Simulation summary

monoclinic TiSiTe6 (space group C2/m) / r2SCAN+rVV10 / effective electron mass in the b direction: 0.28 m₀ / electron effective mass me* at 12° from c: 0.34 m₀ / electron effective mass at 12° from the normal to the bc plane: 1.7 m₀
La2Pt3ZnGa4 (space group P-4m2) / r²SCAN / volume-normalized absorption cross section of a small nanosphere in water (400–700 nm): 23 μm²/μm³ / volume-normalized absorption cross section of a small nanosphere in water (700–1350 nm): 5.5 μm²/μm³